First-principles data

r2SCAN+D4 gives the (100) surface of Cs2TeCl4Br2 (I4/mmm) (7.5 Å film) a valence band maximum below the vacuum level of 6.57 eV.
HSE06 gives a hafnium atom occupying an yttrium lattice site (Hf<sub>Y</sub>) in Y<sub>2</sub>Sc<sub>5</sub>InN<sub>8</sub> (C2/m) (1/6 substitution) a calculated largest gap near E<sub>F</sub> of 1.234 eV and a calculated ε(lowest unoccupied) − ε(highest occupied) of 0.000 eV.
MACE-MPA-0 (machine-learned potential) predicts that a neutral Ni vacancy (site 3 of 5) in VNi14Ga (P4/mmm) (32-atom cell, from the pure elements) has a formation energy E<sub>f</sub> of 1.74 eV.
r2SCAN+D3(BJ) gives BiSb<sub>3</sub>Se<sub>4</sub>Cl<sub>4</sub> (Cm) an electron band mass of 0.38 m₀.
HSE06 gives a neutral antimony monovacancy (V<sub>Sb</sub>) in CoNi<sub>2</sub>InSb (P-6m2) (30-atom simulation cell) a near-E<sub>F</sub> spin polarization of -7.29 %, a M<sub>tot</sub> per cell of 12.35 μB and a max. atomic spin moment m<sub>s</sub> of 2.192 μB.
PBEsol predicts that a lead atom occupying an indium lattice site (Pb<sub>In</sub>) (site 2 of 4) in In<sub>4</sub>Au<sub>3</sub>SnBi (P3m1) (1/16 substitution) has an electronic density of states near the Fermi level (within about 0.4 eV) of 0.365 states/eV per atom.
PBEsol predicts that LiRuO<sub>3</sub> (P2<sub>1</sub>/m) has a lowest zone-center optical phonon frequency (negative if imaginary) of 61.32 cm-1.
MACE-MPA-0 (machine-learned potential) gives a vanadium atom occupying a silver lattice site in chalcopyrite silver gallium sulfide (I-42d) (1/8 substitution) an energy of substitution of 0.30 eV.